Computed values

Sn2Al3ZnCa3 (P-62m, No. 189)
functional: SevenNet-0 (machine-learned potential)
bulk modulus: 47 GPa

AlZnMgCuS4 (I-4, No. 82)
functional: PET-MAD-S 1.6 (machine-learned potential)
bulk modulus: 73 GPa

Hf4CN (Cmmm, No. 65)
functional: GGA-PBEsol
bulk modulus: 197 GPa

TaGaO4 (C2/m, No. 12)
functional: SevenNet-0+D3(BJ) (machine-learned potential)
bulk modulus: 173 GPa